Calculated properties

formula; case; theory; remark; energy of the transition state relative to the gas-phase reactant [eV]
reaction NbCp(CO)4* → Nb(cyclo[CCHCHCHCH])(CO)4* + H* on Si-terminated NbSi2(10-12) precovered with 15.6 Nb per nm²; 2.05 nm² cell; optB88-vdW//rev-vdW-DF2; "the same calculation in rev-vdW-DF2 missed its lab check on clean surfaces' barriers; the barrier may be too high, as the path starts above the reactants' lowest state"; -6.74
dissociation step *Ru(PF₃)₅ → *Ru(PF₃)₄ + *PF₃ on O/Ru(0001) with 7.5 O atoms per nm² already on the surface; 1.59 nm² cell; RPBE//rev-vdW-DF2; -; 2.46